DFT results

PBEsol ΔSCF on r2SCAN+rVV10 geometries run on Mo(110) with half a monolayer of O adsorbed at three-fold hollows in a (2×1) pattern, surface Mo atom (bonded to O and 10 Mo, and to N of the adsorbate; 1.1 Å below the adsorbate-free surface's top heavy atom; one of 2 alike) beside intact adsorbed N2H4, adsorbate coverage of 0.89 per nm² finished: Mo 3d5/2 core-level binding energy (CLBE, Fermi-level reference, aligned to one measured peak) = 228.00 eV, Mo 3d5/2 relative binding energy (substrate line set to zero) = 0.10 eV